Simulation summary

Calculations on cyclo[CCH$_{2}$CH$_{2}$CCHCH$_{2}$CHCH]* + O* → cyclo[CCCH$_{2}$CH$_{2}$CCHCH$_{2}$CH]* + OH* on Ir(100) with harmonic transition-state theory on optB88-vdW//rev-vdW-DF2 (remark: the same calculation in rev-vdW-DF2 missed its lab check on barriers) yield a log10 of the site-normalized forward rate constant in s⁻¹ at unit coverages, 200 °C of 5.5, a log10 of the site-normalized forward rate constant in s⁻¹ at unit coverages, 300 °C of 6.9, a log10 of the site-normalized forward rate constant in s⁻¹ at unit coverages, 400 °C of 7.9 and a common logarithm of the rate constant of the back reaction in s⁻¹ per site, at 300 °C and unit coverages of 2.6.
With optB88-vdW//rev-vdW-DF2, we obtain for the decomposition (CH₃)₂NNH₂* → N(CH₃)₂* + NH₂* at 1.9 (EtCp) nm⁻² precoverage on Rh(111) (slab cell with a surface area of 1.57 nm²) (remark: the same calculation in rev-vdW-DF2 missed its lab check on clean surfaces' barriers) a barrier height from the adsorbed reactant to the transition state of 0.26 eV.
With r2SCAN+rVV10, we obtain for Mg-substituted, O-deficient nonpolar orthorhombic HfO$_{2}$ (Pbcn), with Mg on 3.12% of the cation sites, compensating vacancies on 1.56% and uncompensated vacancies on 1.56% of the O sites (fully relaxed, single Hf$_{31}$MgO$_{62}$ SQS) (remark: not checked against measurements) a computed electronic band gap (counting any defect levels) of 2.01 eV.
With r2SCAN+rVV10 on rev-vdW-DF2 geometries, we obtain for an ordered monolayer of the thiol C11H24OS (R-SH → RS* + H*, R = 11-hydroxyundecyl, H* on a surface anion) on clean rutile SnO$_{2}$(110) (grafting density 4.66 molecules/nm², 2 per simulation cell) (remark: not checked against measurements; sensitive to the slab's thickness) a ΔE$_{rxn}$ per molecule (vs uncoated surface + gas, negative if favourable) of -2.34 eV.